{"formula": "ζ′-SnAu5", "case": "Mo_Sn defect, 1-in-4 replacement", "xc": "MS-B86bl", "mean density of states in a window of roughly ±0.4 eV centred on EF [states/eV per atom]": 0.424}
{"formula": "monoclinic Ga5InP5As", "sg": "Cm", "case": "neutral As_i defect, supercell size: 36 atoms, reference: pure elements", "xc": "vdW-DF-cx", "remark": "doubtful: it includes the strain energy of another functional's geometry", "formation energy E_f [eV]": 3.03}
{"formula": "PdSnSe3", "sg": "P21/m", "case": "sheet, 2 layers", "xc": "HSE06+D3(BJ)", "remark": "doubtful: the k-mesh, or the interpolation on it, may be too coarse", "mean density of states in a window of roughly ±0.2 eV centred on EF [states/eV per atom]": 0.275}
{"formula": "Ag2Cu2O3", "sg": "Fddd", "case": "As substituting for O (next to 4 Cu), 1 in 12", "xc": "SevenNet-l3i5 (machine-learned potential)", "substitution energy [eV]": 2.53}
{"formula": "trigonal AgLaMg", "sg": "P31m", "case": "Pt_Ag defect (next to 3 La and 6 Mg), 1-in-9 replacement", "xc": "SG4", "substitution energy [eV]": -1.51}
{"formula": "rhombohedral CoVSi", "sg": "R-3m", "case": "neutral native vanadium interstitial, supercell size: 24 atoms, reference: pure elements", "xc": "MACE-MPA-0+D3(BJ) (machine-learned potential)", "formation energy E_f [eV]": -0.94}
{"formula": "tetragonal PtRuTa2 (1 0 0)", "sg": "I4/mmm", "case": "d_slab = 6.1 Å", "xc": "HSE06 hybrid DFT", "mean density of states in a window of roughly ±0.2 eV centred on EF [states/eV per atom]": 0.731}
{"formula": "hexagonal GaV4GeC2 (11-20)", "sg": "P-6m2", "case": "d_slab = 5.9 Å", "xc": "r2SCAN+D3(BJ)", "mean density of states in a window of roughly ±0.2 eV centred on EF [states/eV per atom]": 0.724}
{"formula": "Si2Se", "case": "neutral V_Si defect (next to 4 Si) in a sheet, Se-rich case, periodic cell with 24 atoms", "xc": "r2SCAN meta-GGA", "formation energy E_f [eV]": 2.17}
{"formula": "trigonal Sn2AgAuCo", "sg": "P3m1", "xc": "HSE06 hybrid DFT", "mean density of states in a window of roughly ±0.2 eV centred on EF [states/eV per atom]": 0.339, "spin polarization near EF [%]": -17.72, "highest spin moment of any atom [μ_B]": 1.434}
{"formula": "monoclinic InRuI6", "sg": "C2", "case": "2D sheet, number of layers: 1", "xc": "HSE06+D3(BJ)", "IP [eV]": 6.50}
{"formula": "GaMo2C", "case": "film, in (10-10) orientation,, thickness ~8 Å, In replacing the outermost Ga atoms", "xc": "HISS", "computed bandgap energy [eV]": 0.00}
{"formula": "tetragonal AuGeP2", "sg": "I-42d", "case": "neutral Ge_P defect, cell size N_atoms = 32", "xc": "WC", "mean density of states in a window of roughly ±0.4 eV centred on EF [states/eV per atom]": 0.389}
{"formula": "tetragonal Au8Cr (1 1 0)", "sg": "I4/mmm", "case": "d_slab = 12.2 Å", "xc": "GGA-PBEsol", "surface energy γ [J m⁻²]": 1.11}
{"formula": "orthorhombic CuPt2 (0 0 1)", "sg": "Cmcm", "case": "d_slab = 3.9 Å", "xc": "rMS-RPBEl", "mean density of states in a window of roughly ±0.2 eV centred on EF [states/eV per atom]": 1.236}
{"formula": "trigonal Nb2MoTa9C6", "sg": "P3m1", "case": "middle one of the dopant pairs", "xc": "HISS", "mean density of states in a window of roughly ±0.4 eV centred on EF [states/eV per atom]": 0.236}
{"formula": "orthorhombic AgNi7B4", "sg": "Imma", "case": "middle one of the dopant pairs", "xc": "AM05", "mean density of states in a window of roughly ±0.4 eV centred on EF [states/eV per atom]": 0.598}
{"formula": "Hf6C3N2O", "sg": "P-1", "xc": "GGA-PBEsol", "mean density of states in a window of roughly ±0.4 eV centred on EF [states/eV per atom]": 0.228}
{"formula": "monoclinic ordered MnClBr0.5I0.5", "sg": "Cm", "case": "neutral Mn_i defect, supercell size: 24 atoms, reference: pure elements", "xc": "MACE-MPA-0 (machine-learned potential)", "remark": "doubtful: it includes the strain energy of another functional's geometry", "formation energy E_f [eV]": 2.49}
{"formula": "ZnCoFe", "case": "film, in (110) orientation,, thickness ~10 Å, Ni replacing the outermost Co atoms", "xc": "GGA-PBEsol", "computed bandgap energy [eV]": 0.00}
{"formula": "Sr3Cu2Ga7", "sg": "C2/m", "case": "(100) surface, 9.1 Å film", "xc": "GGA-PBEsol", "mean density of states in a window of roughly ±0.2 eV centred on EF [states/eV per atom]": 0.454}
{"formula": "monoclinic TiCu2Te3", "sg": "P2_1/m", "xc": "HSE06+D3(BJ)", "remark": "doubtful: it includes the strain energy of another functional's geometry", "heat of formation [eV/atom]": -0.44}
{"formula": "Zn2InPN4", "sg": "Pmn21", "xc": "mBEEF", "computed bandgap energy [eV]": 1.92}
{"formula": "rhombohedral GaSc2Y2N5", "sg": "R3m", "case": "neutral V_Sc defect (site 2 of 2), cell size N_atoms = 30", "xc": "r2SCAN meta-GGA", "remark": "doubtful: the moment doesn't fit the electron count, so bands are partly filled on this k-mesh", "total spin magnetic moment of the cell [μ_B]": 2.333, "highest spin moment of any atom [μ_B]": 0.354}
{"formula": "hexagonal Bi2AuMg6", "sg": "P-62m", "case": "neutral Mg_Bi defect, cell size N_atoms = 27", "xc": "mBEEF", "mean density of states in a window of roughly ±0.4 eV centred on EF [states/eV per atom]": 0.304}
{"formula": "rhombohedral BiNaF6", "sg": "R-3", "case": "neutral V_Na defect, cell size N_atoms = 32", "xc": "r2SCAN+D3(BJ)-ATM", "computed maximum bandgap in the neighbourhood of the Fermi energy [eV]": 3.723, "computed electronic gap between occupied and empty levels [eV]": 0.000}
{"formula": "cubic Sm3LaN4", "sg": "Pm-3m", "xc": "HSE06 hybrid DFT", "volume [Å³ per atom]": 16.6}
{"formula": "Hf5TiN6", "sg": "P2/m", "case": "neutral Hf vacancy (site 3 of 3), 24-atom cell", "xc": "rev-vdW-DF2", "mean density of states in a window of roughly ±0.4 eV centred on EF [states/eV per atom]": 0.298}
{"formula": "ZrPd2Si2", "sg": "Cmc21", "case": "(010) surface, 22.4 Å film", "xc": "GAM", "remark": "doubtful: it includes the strain energy of another functional's geometry", "surface energy γ [J m⁻²]": 1.69}
{"formula": "monoclinic SnPb4S3Se2", "sg": "Cm", "case": "Bi_Se defect (next to 6 Pb), 1-in-6 replacement", "xc": "DFT-LDA", "computed electronic gap between occupied and empty levels [eV]": 0.000}
{"formula": "InGa4Al3P8", "sg": "P-42m", "case": "Sb substituting for P (next to 1 Al, 2 Ga and 1 In), 1 in 16", "xc": "GGA-PBEsol", "computed maximum bandgap in the neighbourhood of the Fermi energy [eV]": 1.066, "computed electronic gap between occupied and empty levels [eV]": 1.066}
{"formula": "hexagonal LaMg6Ca", "sg": "P-6m2", "xc": "r2SCAN meta-GGA", "mean density of states in a window of roughly ±0.4 eV centred on EF [states/eV per atom]": 0.699}